With r²SCAN, we obtain for Cu2S2Sc2SeTe [Cm] a formation energy of -1.30 eV/atom. With r²SCAN+SOC, we obtain for Tl3TeBr [C2/m] (remark: doubtful: it includes the strain energy of another functional's geometry) a formation energy of -0.52 eV/atom. With DFT-LDA, we obtain for the titanium vanadium germanide TiVGe [P4/nmm] (remark: doubtful: it includes the strain energy of another functional's geometry) a formation energy of -0.63 eV/atom. With DFT-LDA, we obtain for W2RuPt intermetallic [P4/mmm] a formation energy of -0.19 eV/atom. Calculations on Ag3NbS2Te2 [C2] with GGA-PBEsol yield a formation energy of -0.21 eV/atom. Calculations on Br2Cl2Li2Zn [Cmm2] with GGA-PBEsol yield a formation energy of -1.47 eV/atom. With r²SCAN, we obtain for the potassium gold phosphide KAuP2 [Cm] a formation energy of -0.40 eV/atom. With GGA-PBEsol, we obtain for the potassium sodium thallium bromide KNaTl2Br4 [P2/m] a formation energy of -1.31 eV/atom.